Computed values

| Formula | Symmetry | System | Method | Remark | Result |
|---|---|---|---|---|---|
| Si | - | point defect Mn_Si, charge 0, spin 3/2, about C3v symmetry, nucleus: Si with 4 Si at 2.33 to 2.36 Å, 3.85 Å from the atom with the most spin, mean of 3 alike | DD-PBE0 on HSE06 geometries | may be spin-contaminated | net spin on the atom (in its Voronoi cell) 0.004 electrons |
| monoclinic HfO₂ | P2₁/c | point defect Ru_Hf, charge 0, spin 1, about C1 symmetry, nucleus: Ru with 6 O at 1.92 to 2.19 Å, part of the defect and with the most spin | hybrid DFT (HSE06) | - | net spin on the atom (in its Voronoi cell) 1.588 electrons; net s spin on the atom (in its PAW sphere) 0.007 electrons; net p spin on the atom (in its PAW sphere) 0.006 electrons; net d spin on the atom (in its PAW sphere) 1.531 electrons; net f spin on the atom (in its PAW sphere) 0.001 electrons |
| alpha-quartz SiO₂ | - | point defect P_O, charge +1, spin 1, about C1 symmetry, nucleus: P with 2 Si at 2.21 to 2.23 Å, part of the defect and with the most spin | hybrid DFT (HSE06) | the ground state is unsure | net spin on the atom (in its Voronoi cell) 1.549 electrons; net s spin on the atom (in its PAW sphere) 0.060 electrons; net p spin on the atom (in its PAW sphere) 0.860 electrons; net d spin on the atom (in its PAW sphere) -0.001 electrons |
| β-Si₃N₄ | - | V_N-Si_N, charge +1, spin 1/2, on the N site with 3 Si at a mean 1.73 Å and the N site with 3 Si at a mean 1.74 Å, about C1 symmetry, nucleus: Si with 2 N at 1.79 to 1.82 Å and 1 Si at 2.22 Å, 2.62 Å from the atom with the most spin | hybrid DFT (HSE06) | - | net spin on the atom (in its Voronoi cell) 0.161 electrons; net s spin on the atom (in its PAW sphere) -0.007 electrons; net p spin on the atom (in its PAW sphere) 0.018 electrons; net d spin on the atom (in its PAW sphere) 0.035 electrons |